Calculated properties

A Ga atom (bonded to 4 O; 3.94 Å from the defect) at an O vacancy holding two H (charge +2; as one H on metal and a hydroxyl; the missing O was bonded to 2 In, 1 Ga and 1 Zn; nearest metals Zn at 2.0 Å, Ga at 2.1 Å, In at 2.6 Å, In at 2.7 Å and Ga at 3.3 Å) in InGaZnO4 (amorphous, low density, 4.75 g/cm³) was studied in HSE06 on r2SCAN geometries (remark: such values missed their lab check; a learned potential made the glass), where its nuclear quadrupole coupling constant C_Q of ⁷¹Ga equals 10.6 MHz.